Compound	Symmetry	Theory	Remark	Result
platinum aluminum gallium germanide (Pt2AlGaGe2)	P-4m2, no. 115	MS-B86bl	-	calculated band gap 0.0 eV
intermetallic HfIrCo4	F-43m, no. 216	TM	doubtful: it includes the strain energy of another functional's geometry	formation energy -0.3 eV/atom